DFT results

Q: What does r2SCAN+rVV10 give for CsScBrCl2 [Cmcm]?
A: The magnetic moment is 0.00 μB per atom.

Task: estimate the r2SCAN+rVV10 result for In$_{2}$SiS$_{3}$ [P$\bar{1}$].
Answer: magnetic moment 0.00 μB per atom

Q: What does r²SCAN give for Y2ScIr5Si2 [P4/mbm]?
A: The magnetic moment is 0.00 μB per atom.

Q: What does optB86b-vdW give for CaNH [R3m]?
A: The magnetic moment is 0.00 μB per atom.

Q: What does r²SCAN give for Pb$_{2}$GaTaO$_{6}$ [R3]?
A: The magnetic moment is 0.00 μB per atom.

Q: What does r2SCAN+rVV10 give for NaScH4 [P4/mmm]?
A: The magnetic moment is 0.00 μB per atom.

Task: estimate the r2SCAN+rVV10 result for LaPS$_{4}$ [P4$_{2}$/mnm].
Answer: magnetic moment 0.00 μB per atom

Task: estimate the GGA-PBEsol result for Li3Ir2 [R-3m] (remark: the magnetic order is undecided).
Answer: magnetic moment 0.00 μB per atom

Q: What does r2SCAN+rVV10 give for Sr$_{3}$Sn$_{2}$GeTe$_{6}$ [Pm]?
A: The magnetic moment is 0.00 μB per atom.

Q: What does r²SCAN give for NaCa$_{2}$Sn$_{2}$Bi [P4/mmm]?
A: The magnetic moment is 0.00 μB per atom.

Task: estimate the r2SCAN+U result for LiCoF$_{4}$ [Cmmm].
Answer: magnetic moment 0.00 μB per atom

Task: estimate the r²SCAN result for RbCaRhH6 [F-43m].
Answer: magnetic moment 0.00 μB per atom

Task: estimate the r²SCAN result for SrPtIn$_{2}$ [Cmcm].
Answer: magnetic moment 0.00 μB per atom

Task: estimate the r2SCAN+rVV10 result for LaHfN$_{2}$ [R$\bar{3}$m].
Answer: magnetic moment 0.00 μB per atom

Q: What does GGA-PBEsol give for Ba$_{4}$Mo$_{5}$O$_{15}$ [P4/m]?
A: The magnetic moment is 0.00 μB per atom.

Task: estimate the r²SCAN result for Sr$_{6}$NiGe [P3m1].
Answer: magnetic moment 0.06 μB per atom